cuprite (Cu₂O), N at the O position next to Zn at the Cu position (NO–ZnCu), charge 0, atom: Cu with 1 N at 1.82 Å and 1 O at 1.86 Å, 1.8 Å from the defect by HSE06 ΔSCF on r2SCAN geometries (remark: such values missed their lab check, which had only other elements) => core-level Cu 2p binding-energy shift (relative to the perfect crystal) -0.13 eV